Simulation summary

According to r²SCAN, orthorhombic Nb5TaW6 in Immm has a reflectance (λ = 450 nm) of 53 %, a reflectance (λ = 550 nm) of 52 %, a reflectance (λ = 633 nm) of 57 % and a reflectance (λ = 650 nm) of 60 %.
At the r²SCAN level, cubic HgHo in Pm-3m shows a reflectance (λ = 450 nm) of 53 %, a reflectance (λ = 550 nm) of 49 %, a reflectance (λ = 633 nm) of 48 % and a reflectance (λ = 650 nm) of 49 %.
At the r²SCAN level, Y3HfAl8 in P3m1 shows a reflectance (λ = 450 nm) of 56 %, a reflectance (λ = 550 nm) of 58 %, a reflectance (λ = 633 nm) of 57 % and a reflectance (λ = 650 nm) of 56 %.
According to r²SCAN, rhombohedral CuPd4YZn2 in R-3m has a reflectance (λ = 450 nm) of 52 %, a reflectance (λ = 550 nm) of 55 %, a reflectance (λ = 633 nm) of 60 % and a reflectance (λ = 650 nm) of 62 %.
At the r²SCAN level, Fe8Si in I4/mmm shows a reflectance (λ = 450 nm) of 52 %, a reflectance (λ = 550 nm) of 56 %, a reflectance (λ = 633 nm) of 59 % and a reflectance (λ = 650 nm) of 59 %.
According to r²SCAN, Ba3Cu2Sn7 in Cmmm has a reflectance (λ = 450 nm) of 51 %, a reflectance (λ = 550 nm) of 58 %, a reflectance (λ = 633 nm) of 61 % and a reflectance (λ = 650 nm) of 61 %.
According to r²SCAN+rVV10, monoclinic BaBiRh in C2/m has a reflectance (λ = 450 nm) of 37 %, a reflectance (λ = 550 nm) of 43 %, a reflectance (λ = 633 nm) of 49 % and a reflectance (λ = 650 nm) of 49 %.
At the r²SCAN level, Hf10Sn7 in P-31m shows a reflectance (λ = 450 nm) of 45 %, a reflectance (λ = 550 nm) of 46 %, a reflectance (λ = 633 nm) of 49 % and a reflectance (λ = 650 nm) of 49 %.
According to r²SCAN, rhombohedral CSbV2 in R-3m has a reflectance (λ = 450 nm) of 46 %, a reflectance (λ = 550 nm) of 59 %, a reflectance (λ = 633 nm) of 63 % and a reflectance (λ = 650 nm) of 64 %.
At the r²SCAN level, monoclinic C5Ir3Sr4 in C2/m shows a reflectance (λ = 450 nm) of 35 %, a reflectance (λ = 550 nm) of 33 %, a reflectance (λ = 633 nm) of 34 % and a reflectance (λ = 650 nm) of 35 %.
At the r²SCAN level, rhombohedral B13C2 shows a reflectance (λ = 450 nm) of 14 %, a reflectance (λ = 550 nm) of 9 %, a reflectance (λ = 633 nm) of 18 % and a reflectance (λ = 650 nm) of 20 %.
According to r²SCAN, IrIn2Sn in Cmcm has a reflectance (λ = 450 nm) of 54 %, a reflectance (λ = 550 nm) of 57 %, a reflectance (λ = 633 nm) of 58 % and a reflectance (λ = 650 nm) of 58 %.
At the r²SCAN level, tetragonal CaCu2GeSi in I4mm shows a reflectance (λ = 450 nm) of 40 %, a reflectance (λ = 550 nm) of 34 %, a reflectance (λ = 633 nm) of 39 % and a reflectance (λ = 650 nm) of 40 %.
At the r²SCAN level, tetragonal AuHf2Ir in P4/mmm shows a reflectance (λ = 450 nm) of 29 %, a reflectance (λ = 550 nm) of 50 %, a reflectance (λ = 633 nm) of 64 % and a reflectance (λ = 650 nm) of 66 %.
At the r²SCAN+rVV10 level, trigonal BiIn2Sn2 in P-3m1 shows a reflectance (λ = 450 nm) of 86 %, a reflectance (λ = 550 nm) of 85 %, a reflectance (λ = 633 nm) of 85 % and a reflectance (λ = 650 nm) of 85 %.
At the r²SCAN level, BaAu5In in R-3m shows a reflectance (λ = 450 nm) of 50 %, a reflectance (λ = 550 nm) of 58 %, a reflectance (λ = 633 nm) of 64 % and a reflectance (λ = 650 nm) of 65 %.